Simulation summary

r2SCAN ΔSCF on r2SCAN+rVV10 geometries predicts that an N atom (in C6H16MoN3; bonded to 2 C and Mo) of the adsorbed product of the step O-Mo(NtBu)2(NMe2)* → O-Mo(NtBu)(NMe2)(NH)* + Me2C=CH2 (earlier: Mo(NtBu)2(NMe2)2 binds at O-H and loses NMe2 as HNMe2) on (101) surface of α-cristobalite SiO2 with a single-silanol density of 4.9 nm⁻² (coverage 0.61 per nm²) (remark: its lab check passed, but had no case like this; the product may have lower forms) has a core-level N 1s binding energy (from the vacuum level of the adsorbate-free surface, calibrated to one measured line) of 404.14 eV.

r2SCAN ΔSCF on r2SCAN+rVV10 geometries gives an N atom (in CH5GaN; bonded to 2 H and Ga; accepting 2 H bonds from N, donating an H bond to N) of the adsorbed product of the step N-GaMe2* + NH3 → N-GaMe(NH2)* + CH4 (earlier: GaMe3 binds at N-H and loses Me as CH4) on β-Si3N4(0001) with 6.0 NH2 and 6.0 NH per nm² (coverage 0.67 per nm²) (remark: its lab check passed, but had no case like this; the product may have lower forms) a core-level N 1s binding energy (from the vacuum level of the adsorbate-free surface, calibrated to one measured line) of 401.23 eV, a core-level N 1s binding-energy shift (relative to the substrate's own line) of 0.81 eV, an initial-state part of the N 1s shift (relative to the substrate's own line) of 0.21 eV and a final-state (screening) part of the N 1s shift (relative to the substrate's own line) of 0.60 eV.